Simulation summary

With ωB97X-D3(BJ), we obtain for the transition state of the gas-phase ligand exchange SiH2(CH3)(N(CH3)2) + AlH3 → SiH3N(CH3)2 + AlH2(CH3) (singlet path) a magnitude of the imaginary vibrational frequency of 185 cm^-1, a length of the additional Si-Al bond between the two reactants of 2.61 Å, a Mayer bond order for the additional inter-reactant Si-Al bond of 0.29 and a net charge of the first reactant fragment from Hirshfeld population analysis of 0.06 e. With rev-vdW-DF2, we obtain for Sb_3 on Si(100)-(2×1) fully terminated by H at one H per dimer atom (unreacted on the surface) (remark: the same calculation in r2SCAN+rVV10 missed its lab check; rests on an intact structure that is metastable against reacting with the surface; the flat form isn't level) a heaped or upright form energy, taken relative to the flat-lying form of -0.05 eV. With r2SCAN, we obtain for one impact of a neutral 5 eV Cl atom on NH2- and NH-containing a-Si3N4 in a rearranged atomic configuration (incident along the normal, aimed at a point 0.1 Å from the highest Si atom, on a line that passes 0.60 Å from H 0.7 Å above the top and 0.66 Å from N at the top, slab at 0 K) (remark: not checked against measurements; one trajectory, not a mean; a learned potential made the glass) a residual energy change of the relaxed slab with the Cl and everything it emitted, at rest, versus the pristine slab and the isolated projectile of -1.73 eV. Calculations on an O atom (of a hydroxyl; neighbours Zn at 2.00 Å (which has 4 O), Zn at 2.01 Å (4 O), Zn at 2.07 Å (5 O); H at 0.968 Å; 0.97 Å from the defect) at an O vacancy holding two H (charge +2; as one H on metal and a hydroxyl; the missing O was bonded to 3 In and 1 Zn; nearest metals Zn at 1.7 Å, In at 2.0 Å, In at 2.6 Å, In at 3.0 Å and In at 3.6 Å) in amorphous In-Zn-O with In:Zn = 1:3 with LAK ΔSCF on r2SCAN geometries (remark: a learned potential made the glass; without the cell's charged background, about 0.2 eV higher per unit of positive charge) yield a ΔBE(O 1s) relative to the O mean in the defect-free film of 2.25 eV. Calculations on the reaction SiHCl* → SiH* + Cl* (decomposition of an adsorbed fragment; the group's Cl moves to a surface Si atom that is two bonds from its site) bridging the two atoms of one dimer (Si and Si) on otherwise clean Si0.5Ge0.5(001)-(2×1) coherently strained to Si (−2.0% strain) (slab model with a 2.36 nm² lateral cell) with r2SCAN+rVV10 (remark: one random arrangement of the alloy) yield a bond distance of the new Cl-Si bond in the product state of 2.09 Å. With rev-vdW-DF2, we obtain for the reaction Ni(dmap)2* → Ni(dmap)* + dmap* on Ni/Si-terminated NiSi(111) precovered with 3.9 CH3 per nm² (1.54 nm² cell, dmap: 1-dimethylamino-2-propoxide) (remark: this method missed its lab check on clean surfaces' barriers; the barrier may be far too high, as the path may not begin at the reactant's lowest pose; the saddle has no imaginary mode on a rigid slab; the layer rearranges into a higher form than its reference, and a lower one may exist; the clean surface was searched harder than the layer; DFT didn't follow the whole path) a change in transition-state energy from the clean surface, with both energies relative to the gas of 3.95 eV. With PBEsol, we obtain for an isolated Pt adatom at the A step of stepped Mg(0001) (square microfacet) (remark: the adatom is metastable, as it's lower once it enters or rearranges the surface) a total-energy difference, adatom at the base of the step minus adatom on the terrace of -1.195 eV. With DD-PBE0 on HSE06 geometries, we obtain for N on O's site next to Sc on Hf's site in monoclinic HfO2 [P21/c] (charge +1, spin 1/2, on the O site with 3 Hf at a mean 2.08 Å, about C1 symmetry, nucleus: Hf with 7 O at 2.03 to 2.25 Å, 3.09 Å from the atom with the most spin) (remark: the isotropic part lacks core polarization) an isotropic hyperfine coupling constant of ¹⁷⁷Hf of 26.2 MHz and a dipolar ¹⁷⁷Hf hyperfine coupling constant T (A∥ = a_iso + 2T) of 2.54 MHz.